Simulation summary

LDA gives ilmenite sodium antimonate ((0001) plane strained biaxially by +1%, remaining dimensions unchanged) (remark: doubtful) a hole effective mass m_h* harmonically averaged over directions of 4.359 m_0.

GGA-PBEsol gives Ge2ZrSnO6 (space group Amm2) a hole effective mass m_h* harmonically averaged over directions of 1.179 m_0.

rev-vdW-DF2 gives PbGeO2 (space group P4/nmm) a hole effective mass m_h* harmonically averaged over directions of 1.242 m_0.

PBE+D3(BJ) predicts that ordered W0.5Mo0.5O2 (space group P-6m2) has a hole effective mass m_h* harmonically averaged over directions of 0.494 m_0.

LAK gives VMn2BiO7 (space group Cm) (remark: doubtful) a hole effective mass m_h* harmonically averaged over directions of 2.198 m_0.

GGA-PBEsol gives NaBiS2 (sodium bismuth sulfide) (space group I4_1/amd) ((001) plane strained biaxially by +2%, remaining dimensions unchanged) a hole effective mass m_h* harmonically averaged over directions of 0.169 m_0, an E_strained − E_unstrained of 8.596 meV atom⁻¹ and an average in-plane stress (σ_xx + σ_yy)/2 (tensile > 0) of 2.980 GPa.

vdW-DF-C09 gives Al3B5N8 (space group Imm2) (remark: doubtful) a hole effective mass m_h* harmonically averaged over directions of 1.143 m_0.

PBE+D3(BJ) predicts that ordered In0.75Ga0.25Se (space group P3m1) (-1% [11-20] uniaxial strain) has a hole effective mass m_h* harmonically averaged over directions of 0.146 m_0, an E_strained − E_unstrained of 0.639 meV atom⁻¹ and an applied uniaxial stress (σ > 0 for tension) of -0.627 GPa.